Crystal, Symmetry, Case, Theory, Result
orthorhombic InGaPAs, Pmm2, "ε = +2.4% along [010], all other strain components zero", GGA-PBE, mean distance to the nearest neighbour 2.505 Å; shortest distance from As to its first shell of neighbours 2.529 Å; longest distance from As to its first shell of neighbours 2.647 Å
tetragonal InGa2P3, I-4m2, "[100], [001] shear strain component = +4.5%", GLLB-SC, electron effective mass 0.21 m_e